According to GW (G₀W₀@r2SCAN), NaIn2GaI4 in P2/m has a calculated band gap of 2.41 eV.
According to PBEsol, rhombohedral Hg2Cd2MgSe5 in R3m, No. 160 has a heat of formation of -0.55 eV per atom.